First-principles data

Ba₃CoC₃N₃(112̄0) slab (P6₃/m), outermost layer N, subsurface Ba, CN and Ba, from the bulk band edges by r2SCAN -> electron affinity 1.15 eV
Mg₂Si₂As₃P (C2), oxygen on the arsenic site, site 2a at 0 0.7 0 by r2SCAN with HSE06 band edges -> transition level above valence band (+1/0) 0.82 eV, transition level below conduction band (+1/0) 1.02 eV, transition level above valence band (0/-1) 1.06 eV, transition level below conduction band (0/-1) 0.78 eV